formula	symmetry	method	net magnetic moment μ [μB per atom]
Ni2Ga2Si	P-3m1	DFT-r2SCAN	0.00